Simulation summary

Formula & Symmetry & System & expt. & Functional & Remark & Result \\
\hline
AlNaTe$_2$ & I4/mcm, #140 & at 1 GPa & - & DFT-PBEsol & - & electron effective mass 0.27 m_e \\
titania & P3$_1$21, #152 & - & TiO2 (rutile, P42/mnm): highest zone-centre phonon 24.78 THz, or 826.6 cm⁻¹ (B2g mode, Raman scattering) & MACE-MPA-0 (machine-learned potential) & without LO-TO splitting & highest zone-center phonon 922 cm-1 \\
Cd4S3Se & P3m1 & -0.5% biaxial strain in the (0001) plane & - & DFT-PBE & - & theoretical band gap 0.72 eV \\
InGa3O6 & R3 & -1.5% biaxial strain in the (0001) plane & - & WC & - & electron effective mass 0.23 m_e \\
WNi$_2$CoO$_6$ & R3, #146 & at 2 GPa & - & PBEsol+U & - & largest spin moment on one atom 2.643 μB \\
Mo$_2$Ta$_2$O$_{11}$ & R$\bar{3}$m, #166 & at 8 GPa & - & MACE-MPA-0+D3(BJ) (machine-learned potential) & - & lowest optical phonon at the zone centre (negative if imaginary) 48.63 cm⁻¹ \\
Ag8Cu7Al & P3m1 & +1.5% uniaxial strain along [11-20], other dimensions held & - & EAM (force field) & - & energy relative to the unstrained cell 1.650 meV/atom; uniaxial stress, positive in tension 2.280 GPa \\
NbTi3O8 & Cmmm & - & - & DFT-PBEsol & doubtful & density of states within about 0.4 eV of the Fermi level 0.356 states/eV per atom \\
ScYTa2O8 & C2 & - & - & DFT-PBE & - & density 7.248 g/cm³; mean distance to the nearest neighbour 1.963 Å; lattice constant a 6.899 Å; lattice constant b 10.89 Å; lattice constant c 5.027 Å; β of the conventional cell 130.8 ° \\
CeLaBr$_6$ & P$\bar{6}$, #174 & -1% uniaxial strain along [11-20] & - & DFT-PBE & - & largest spin moment on one atom 0.957 μB; energy relative to the unstrained cell 0.281 meV/atom; uniaxial stress, positive in tension -0.211 GPa \\
AlAg$_2$Pt$_2$As & P4mm, #99 & +1% biaxial strain in the (100) plane & - & DFT-PBEsol & - & density of states within about 0.2 eV of the Fermi level 0.546 states/eV per atom; energy relative to the unstrained cell 1.002 meV/atom; mean in-plane stress, positive in tension 1.019 GPa \\
Cu$_5$In$_3$O$_4$ & C2/m, #12 & - & - & SevenNet-0 (machine-learned potential) & - & formation energy -0.52 eV/atom \\
MgSiTa$_2$O$_8$ & P2, #3 & - & - & DFT-PBEsol & - & electron effective mass 1.65 m_e \\
AlB2-type MgB2 & P6/mmm & +4.5% uniaxial strain along [1-100] & - & DFT-PBE & - & density of states at the Fermi level 0.234 states/eV per atom; mean Fermi velocity 8.503 10⁵ m/s; energy relative to the unstrained cell 23.04 meV/atom; uniaxial stress, positive in tension 16.99 GPa \\
W$_2$Ta & Fmmm, #69 & -0.75% biaxial strain in the (001) plane & - & EAM (force field) & - & energy relative to the unstrained cell 2.774 meV/atom; mean in-plane stress, positive in tension -3.657 GPa \\
VPdCa$_2$O$_5$ & P$\bar{1}$, #2 & - & - & PBE+U & - & magnetic moment 0.06 μB/atom \\
Bi$_2$Se$_3$O$_{10}$ & C2/c, #15 & - & - & DFT-PBE & - & shortest distance from Bi to its first shell of neighbours 2.238 Å; longest distance from Bi to its first shell of neighbours 2.301 Å \\
CaCuFe4O8 & R3m & - & - & DFT-PBE & - & volume 11.0 Å³/atom \\
Sn3MoSe8 & P-6m2 & - & - & RPBE & doubtful: it includes the strain energy of another functional's geometry & formation energy -0.06 eV/atom \\
RhTi & R$\bar{3}$m, #166 & - & - & LAK & - & density of states within about 0.2 eV of the Fermi level 0.745 states/eV per atom; mean Fermi velocity 5.101 10⁵ m/s; energy relative to the P-6m2 structure -64.72 meV/atom \\
CoNiSe2 & P-3m1 & - & - & DFT-PBEsol & - & density of states within about 0.2 eV of the Fermi level 0.849 states/eV per atom; mean Fermi velocity 3.280 10⁵ m/s \\
CaCO3 & Pnma & - & - & DFT-r2SCAN & - & longest distance from C to its first shell of neighbours 1.295 Å \\
Al$_3$NiRu & I4mm, #107 & +2% biaxial strain in the (110) plane & - & DFT-PBE & - & lattice constant a 3.097 Å; lattice constant c 14.33 Å; density 5.817 g/cm³; mean distance to the nearest neighbour 2.517 Å; shortest distance from Ru to its first shell of neighbours 2.512 Å; longest distance from Ru to its first shell of neighbours 3.097 Å \\
CuNiCo & Imm2, #44 & - & - & DFT-PBE & - & density of states within about 0.2 eV of the Fermi level 1.149 states/eV per atom; mean Fermi velocity 2.381 10⁵ m/s; spin polarisation near the Fermi level -73.21 %; largest spin moment on one atom 1.689 μB \\